Computed values

## SrAlF6 (space group Fm-3m), +3.6% biaxial strain in the (001) plane, other dimensions held
DFT (PBEsol) results
density of electronic states g(E) within roughly 0.2 eV on either side of the Fermi level: 1.741 states/eV per atom
strain energy per atom: 17.64 meV per atom
mean in-plane stress (negative in compression): 3.667 GPa

## ordered In0.2Al0.8N (space group I-4m2)
EV93 results
electron band mass: 0.30 mₑ

## Cd2STe (space group P3m1)
SCAN results
directionally averaged hole effective mass (harmonic mean): 0.219 mₑ

## NaScCdF6 (space group P3)
DD-RSH-CAM results
calculated direct band gap: 11.08 eV

## Cu2B2STeSe2 (space group C2)
PET-MAD-S 1.6 (machine-learned potential) results
ΔHf: -0.17 eV/atom

## PdSnTe (space group F-43m)
r2SCAN meta-GGA results
V/N: 24.7 Å3/atom

## Al2BAs3 (space group P3m1), [0001] axis strained uniaxially by -0.5%
HSEsol results
calculated Eg: 1.17 eV

## Mn2SnSe4 (space group Cmmm)
AM05 results
density of electronic states g(E) within roughly 0.2 eV on either side of the Fermi level: 0.143 states/eV per atom
largest local spin magnetic moment μ_spin: 4.234 μ_B